At the r2SCAN level, Cu₂SiTe₂Se [Cmc2₁, orthorhombic] shows a heat of formation of -0.16 eV per atom.
At the r²SCAN, against HSE06's band edges level, the Ni_Ge defect in diamond-cubic germanium [Fd3̄m, cubic] shows an acceptor ionization energy of 0.26 eV and a deepest defect energy level (above the VBM or below the CBM, whichever is closer) of 0.26 eV.
At the r²SCAN+U level, alpha-quartz SiO2 [P3221] shows a crystal density of 2.63 g/cm3 and a decomposition energy (negative if stable) of -390 meV/atom. Measurements on it find a density of 2.65 g/cm³ (β-quartz (low-temperature, trigonal), 298 K).
At the r2SCAN level, a La₃Ni₄P₄(015) slab [Immm, orthorhombic] (treated as non-magnetic) shows a vacuum work function of 3.81 eV.
At the PBEsol level, GaSiSe [R3̄m, rhombohedral] shows a calculated direct gap Eg^dir of 0.73 eV and a calculated Eg^SOC of 0.72 eV.
According to r2SCAN, the Heᵢ defect in V₈Ga [I4/mmm, tetragonal] has a He binding energy (one added atom) of -3.28 eV, a V(host + one He atom) − V(host) of 6.0 Å3 and a net cell magnetic moment change ΔM for one added He atom of 0.00 μB.
According to r2SCAN, BaHfSi₃O₉ [P6̄c2, hexagonal] has a single-particle level of the hole polaron measured from the VBM of 2.19 eV and an EST (hole) of 0.791 eV.
According to r²SCAN+rVV10, La2Te [I4/mmm] has an elongation of the Wulff shape of 1.08, an ECS flatness of 1, a proportion of the equilibrium particle surface occupied by the dominant facet type of 39 %, an average surface energy of the equilibrium crystal shape of 0.92 J m⁻², an E_form (5 nm NP) of -1.008 eV per atom and an ECS sphericity of 0.96.
At the r2SCAN level, a BaMg₉Ag₂(301) slab [I4₁/amd, tetragonal] shows a surface energy γ of 0.83 J m⁻².
According to HSE06, Ba2Nb2O7 [Cmc21] has a calculated direct gap Eg^dir of 5.00 eV, a calculated Eg^SOC of 4.43 eV, a crystal density of 5.71 g/cm3 and a decomposition energy (negative if stable) of -1 meV/atom.
According to an optimally tuned hybrid (PBE-based), calcium lanthanum sulfide [I4̄2d, tetragonal] has a tuned percentage of short-range HF exchange of 29.0 % and a spread of the Wannier function used for tuning of 2.68 Å².
According to r2SCAN, Li2Ti4O7(OH) [Pc] has a heat of formation of -2.79 eV per atom.
According to r2SCAN, a Zr₃V₃C(110) slab [Fd3̄m, cubic] has a surface energy γ of 2.00 J m⁻².
According to HSE06+D3, PbSnS₂ [Pmn2₁, orthorhombic] has a calculated direct gap Eg^dir of 1.52 eV, a crystal density of 6.75 g/cm3 and a decomposition energy (negative if stable) of 15 meV/atom. As measured, PbSnS2 (teallite, Pnma) has a density of 6.36 g/cm³ (measured specific gravity).
According to r2SCAN, a CaPd₂Cu₃(213̄0) slab [P6/mmm, hexagonal] has a surface energy γ of 1.43 J m⁻².
According to the study of adsorption in HSE06 (starting from r²SCAN's structures), a Nb₅Si₄(110) slab [P4₁2₁2, tetragonal] has an O adsorption energy (HSE06) of -1.816 eV.
According to r²SCAN+rVV10, 6H-BaFeO3 [P63/mmc] has a modulus of rigidity of 83 GPa and a modulus of elasticity in tension of 210 GPa.
According to r²SCAN+rVV10, RbAlF4 [P4/mbm] has a crystal density of 3.89 g/cm3, a decomposition energy (negative if stable) of -28 meV/atom and an E_coh per atom of 5.05 eV per atom.
According to r2SCAN, NiPd₃S₄ [P4₂/m, tetragonal] (remark: +0.20 eV on another face) has a CH₃ adsorption energy (r2SCAN) of 0.46 eV.
According to r2SCAN, Ba₂YInTe₅ [Cmc2₁, orthorhombic] has a modulus of rigidity of 17 GPa and a modulus of elasticity in tension of 42 GPa.
According to r²SCAN+rVV10, cesium lead iodide dibromide [Pnma, orthorhombic] has a crystal density of 5.27 g/cm3, a decomposition energy (negative if stable) of 14 meV/atom and an E_coh per atom of 3.04 eV per atom.
According to r²SCAN+rVV10, SbAsSe3 [P21/c] has an average volume per atom of 27.5 Å³ per atom.
According to r2SCAN, interstitial C in AlZr4N3 [P63/mmc] has a C binding energy (one added atom) of -0.71 eV, a V(host + one C atom) − V(host) of 4.5 Å3 and a net cell magnetic moment change ΔM for one added C atom of 0.00 μB.
At the r2SCAN level, MoCoB [Pnma, orthorhombic] shows a heat of formation of -0.38 eV per atom.
At the r2SCAN level, L21 Rh₂FeSn shows a magnetic moment of 0.00 Bohr magnetons per atom. Measurements on Rh2FeSn (tetragonally distorted Heusler, I4/mmm) find a saturation moment per atom of 0.925 μB (4.2 K).
At the r2SCAN level, Gd₂Co₂AlC [Immm, orthorhombic] shows an average volume per atom of 17.4 Å³ per atom.
According to r2SCAN, FePd₄ [I4/m, tetragonal] has an average volume per atom of 14.5 Å³ per atom.
According to r2SCAN, the V_Nb⁰ defect in rhombohedral lithium niobate [R3c, rhombohedral] (niobium chemical potential at its upper limit) has a defect formation energy of 13.81 eV.
At the HSE06 level, Hg₃BeSe₄ [I4̄2m, tetragonal] shows a calculated direct gap Eg^dir of 0.76 eV, a calculated Eg^SOC of 0.64 eV, a crystal density of 7.49 g/cm3 and a decomposition energy (negative if stable) of 29 meV/atom.
According to the study of a defect (r²SCAN+rVV10, against HSE06's band edges), interstitial Cl in Ag3InGa2Se6 [I-4] has an E_form (mid-gap Fermi level, growth conditions favoring the defect) of 2.01 eV and an interstitial formation energy at mid-gap (elemental reference) of 0.64 eV.
At the r²SCAN+rVV10 level, AgHg2 [I4/mmm] shows an average volume per atom of 20.7 Å³ per atom.
According to r²SCAN+rVV10, a strontium azide(011) slab [Fddd, orthorhombic] has an E_vac − E_CBM (semilocal DFT) of 2.61 eV and a VBM depth below vacuum (semi-local functional) of 6.71 eV.